We ran r²SCAN on the (112) surface of CuMnGaS3 [I-42d] (remark: may be polar) and found that its surface energy γ is 0.70 J m-2.
We ran r²SCAN on an Al1 O6 Sc1 Zn3(11-20) slab [R3m] and found that its surface energy γ is 1.29 J m-2.
We ran r2SCAN+rVV10 on a Ru2 Si1(001) slab [Pnma] and found that its surface energy γ is 2.83 J m-2.
When an A15 Ta3Au(100) slab [Pm-3n] is calculated with r²SCAN, the surface energy γ is 2.57 J m-2.
When an In2 O5 Sn1(114) slab [I41/amd] is calculated with r²SCAN, the surface energy γ is 1.08 J m-2.
We ran GGA-PBEsol on an Al1 Ni4 Si3 Y2(100) slab [P-4m2] (spin polarisation off) and found that its surface energy γ is 1.91 J m-2.
When a Ge1 Si1 Sn2(101) slab [I-42d] is calculated with r²SCAN, the surface energy γ is 0.94 J m-2.
When a B1 Fe2 Ni1(130) slab [I-4] is calculated with r²SCAN, the surface energy γ is 2.50 J m-2.